Simulation summary

1. MgPtIrO6 (space group P-31c): r²SCAN Ir-projected spin moment magnitude from a calculation with spin-orbit coupling 0.91 μB, O-projected spin moment magnitude from a calculation with spin-orbit coupling 0.16 μB
2. Cs2NpO2Se2 (space group C2/m): r2SCAN+rVV10 Np-projected spin moment magnitude from a calculation with spin-orbit coupling 0.88 μB
3. ZnMnSnO4 (space group Imma): r2SCAN+U Mn-projected spin moment magnitude from a calculation with spin-orbit coupling 4.21 μB
4. CdMnPoO6 (space group P-31c): r²SCAN Mn-projected spin moment magnitude from a calculation with spin-orbit coupling 2.43 μB
5. Li2Cu2NpS4 (space group C2/m): r²SCAN Np-projected spin moment magnitude from a calculation with spin-orbit coupling 2.79 μB
6. Hf2V3Al (space group R-3m): r²SCAN Hf-projected spin moment magnitude from a calculation with spin-orbit coupling 0.15 μB, V-projected spin moment magnitude from a calculation with spin-orbit coupling 1.17 μB
7. Li3Mn2PuSe6 (space group C2/m): r²SCAN Mn-projected spin moment magnitude from a calculation with spin-orbit coupling 4.17 μB, Pu-projected spin moment magnitude from a calculation with spin-orbit coupling 4.16 μB, total spin magnetic moment with spin-orbit coupling 12.86 μB per formula unit
8. PuI3Br (space group Imma): r2SCAN+rVV10 Pu-projected spin moment magnitude from a calculation with spin-orbit coupling 4.14 μB
9. AmGeO (space group R-3m): r²SCAN Am-projected spin moment magnitude from a calculation with spin-orbit coupling 5.35 μB
10. KUO2(CO3) (space group P63/mmc): r2SCAN+U U-projected spin moment magnitude from a calculation with spin-orbit coupling 0.68 μB
11. MnTe2O5 (space group Pbcn): r2SCAN+U Mn-projected spin moment magnitude from a calculation with spin-orbit coupling 4.25 μB
12. NpPO4 (space group P2_1/c): r²SCAN Np-projected spin moment magnitude from a calculation with spin-orbit coupling 3.40 μB
13. V2Ir3Zn (space group P4/mmm): r²SCAN V-projected spin moment magnitude from a calculation with spin-orbit coupling 0.81 μB
14. Ra2Fe2O5 (space group P4/mmm): r2SCAN+U Fe-projected spin moment magnitude from a calculation with spin-orbit coupling 3.73 μB
15. V6AuAl5 (space group Immm): r²SCAN V-projected spin moment magnitude from a calculation with spin-orbit coupling 1.75 μB
16. Cs2PaI6 (space group Fm-3m): r2SCAN+rVV10 Pa-projected spin moment magnitude from a calculation with spin-orbit coupling 0.95 μB
17. K2YPuSe4 (space group P2/m): r2SCAN+rVV10 Pu-projected spin moment magnitude from a calculation with spin-orbit coupling 4.63 μB, total spin magnetic moment with spin-orbit coupling 4.85 μB per formula unit
18. Co4PdPt4 (space group I4/mmm): r²SCAN Co-projected spin moment magnitude from a calculation with spin-orbit coupling 2.16 μB, Pd-projected spin moment magnitude from a calculation with spin-orbit coupling 0.22 μB, Pt-projected spin moment magnitude from a calculation with spin-orbit coupling 0.31 μB, total spin magnetic moment with spin-orbit coupling 9.56 μB per formula unit
19. GdAg3Te3 (space group R-3): r2SCAN+rVV10 Gd-projected spin moment magnitude from a calculation with spin-orbit coupling 6.99 μB
20. UAu2Al (space group Pnma): r²SCAN U-projected spin moment magnitude from a calculation with spin-orbit coupling 2.37 μB
21. Hf2CuAl3 (space group P6_3/mmc): r²SCAN Hf-projected spin moment magnitude from a calculation with spin-orbit coupling 0.33 μB, total spin magnetic moment with spin-orbit coupling 1.16 μB per formula unit
22. NaUBr5 (space group C2/c): r2SCAN+U U-projected spin moment magnitude from a calculation with spin-orbit coupling 1.85 μB
23. CsNpNbO6 (space group Imma): r2SCAN+U Np-projected spin moment magnitude from a calculation with spin-orbit coupling 0.97 μB
24. Ag3RuI2Cl6 (space group C2/m): r2SCAN+rVV10 Ru-projected spin moment magnitude from a calculation with spin-orbit coupling 1.19 μB
25. CsNaPuCl6 (space group P-31c): r2SCAN+U Pu-projected spin moment magnitude from a calculation with spin-orbit coupling 3.68 μB, total spin magnetic moment with spin-orbit coupling 3.86 μB per formula unit
26. NpPN (space group Cmcm): r²SCAN Np-projected spin moment magnitude from a calculation with spin-orbit coupling 2.34 μB, N-projected spin moment magnitude from a calculation with spin-orbit coupling 0.17 μB
27. V2O2IBr (space group Pmm2): r2SCAN+U+rVV10 V-projected spin moment magnitude from a calculation with spin-orbit coupling 1.53 μB
28. Ag2PuBr8 (space group C2/m): r2SCAN+rVV10 Pu-projected spin moment magnitude from a calculation with spin-orbit coupling 3.86 μB
29. Na2LiNpBr6 (space group R3): r2SCAN+U Np-projected spin moment magnitude from a calculation with spin-orbit coupling 3.64 μB, total spin magnetic moment with spin-orbit coupling 3.88 μB per formula unit
30. RbOsNbO6 (space group Cm): r²SCAN Os-projected spin moment magnitude from a calculation with spin-orbit coupling 0.56 μB, total spin magnetic moment with spin-orbit coupling 0.12 μB per formula unit
31. LiTlCo2F8 (space group Cmmm): r2SCAN+U Co-projected spin moment magnitude from a calculation with spin-orbit coupling 2.63 μB
32. TaCr2B6 (space group P6/mmm): r²SCAN Cr-projected spin moment magnitude from a calculation with spin-orbit coupling 2.15 μB